DFT results

MACE-MPA-0 (machine-learned potential) predicts that Fe6Co2N in I4/mmm (remark: without LO-TO splitting) has a top zone-centre optical mode of 779 cm^-1.
LDA gives the (110) surface plane of tetragonal germanium monophosphide (slab thickness = 12.5 Å) an electronic density of states near the Fermi level (within about 0.2 eV) of 0.368 states/eV per atom.
LDA predicts that the (110) surface plane of Ti3Cu2 in #139 (slab thickness = 6.5 Å) (remark: doubtful: it includes the strain energy of another functional's geometry) has a surface energy γ of 2.02 J m⁻².
HSE12s predicts that the (110) surface plane of NbMo3 in #225 (slab thickness = 4.5 Å) has an electronic density of states near the Fermi level (within about 0.2 eV) of 0.798 states/eV per atom.
rVV10 gives an atomically thin sheet of VTe4 in #125 (2-layer) an electronic density of states near the Fermi level (within about 0.2 eV) of 0.212 states/eV per atom, a spin polarization around the Fermi energy of 8.53 % and a maximum atom-resolved spin moment of 1.419 μB.
PBEsol predicts that the (010) surface plane of ScAgSnS3 in #63 (slab thickness = 13.7 Å) has an ionisation energy of 5.16 eV.
HSE06 predicts that the (11-20) surface plane of Y4C2Te in #166 (slab thickness = 9.2 Å) has a computed bandgap of 0.00 eV.
HSE06 gives the (100) surface plane of LaFeCN in #129 (slab thickness = 7.2 Å) (remark: doubtful: it includes the strain energy of another functional's geometry) a surface energy γ of 1.73 J m⁻².
In the lab, GaS (P63/mmc) shows a bulk modulus of 37 GPa. MACE-MPA-0+D3(BJ) (machine-learned potential) predicts that gallium monosulfide in #12 has an incompressibility of 37 GPa.
PBEsol gives a neutral vacant gallium site in NaGaAs in #12 (simulation box of 36 atoms) a computed maximum gap around the Fermi energy of 0.245 eV and a computed electronic gap between occupied and empty levels of 0.000 eV.
optB88-vdW gives the (11-20) surface of TlAsTe2 in R3m (6.2 Å film) an electron affinity χ of 4.08 eV.
r2SCAN+D3(BJ) predicts that AuTeH in P-1 has an electronic density of states near the Fermi level (within about 0.4 eV) of 0.107 states/eV per atom.
r2SCAN gives a neutral copper-on-silver antisite in copper silver sulfide in #63 (relative to the pure elements, supercell of 24 atoms) a formation enthalpy of 0.07 eV.
r2SCAN predicts that a gold-on-rhodium substitution in YRhPdIn in #216 (substituted fraction x = 1/8) has a substitutional energy of 0.03 eV.
Measurements on CuAlSe2 (chalcopyrite, I-42d) find a band gap of 2.67 eV. rMS-RPBEl predicts that copper aluminium diselenide in #160 has a computed bandgap of 0.00 eV.
r2SCAN predicts that a neutral vacant sulfur site (site 3 of 6) in a sheet of TaSn3S6Se2 (simulation box of 36 atoms) has an electronic density of states near the Fermi level (within about 0.4 eV) of 0.204 states/eV per atom.
r2SCAN gives CoCu8 in I4/mmm a magnetic moment of 0.19 μB per atom.
PBEsol gives Au substituting for Zn (12-fold site) in AgCu4Zn8 in C2/m (1 in 16) a substitutional energy of -0.08 eV.
HSE06 gives the (100) surface plane of Sc3Rh in #62 (slab thickness = 9.8 Å) an electronic density of states near the Fermi level (within about 0.2 eV) of 1.104 states/eV per atom.
PET-OMat-S (machine-learned potential) predicts that a neutral vacant zirconium site (site 1 of 2) in Zr3TiN4 in #139 (relative to the pure elements, supercell of 32 atoms) has a formation enthalpy of 3.26 eV.
PET-MAD-S 1.6 (machine-learned potential) predicts that LaAu2ZnGa2 in #164 has a heat of formation of -0.58 eV per atom.
HSE06 gives an indium-on-magnesium substitution in MgCd2ZnTe4 in #1 (substituted fraction x = 1/4) a computed maximum gap around the Fermi energy of 1.518 eV and a computed electronic gap between occupied and empty levels of 0.000 eV.
LDA gives TaMoS4 in #51 an atomic volume of 17.5 Å^3/atom.
PBEsol gives a neutral Si vacancy (site 1 of 8) in PbSi2 in P3m1 (36-atom cell) an electronic density of states near the Fermi level (within about 0.4 eV) of 0.235 states/eV per atom.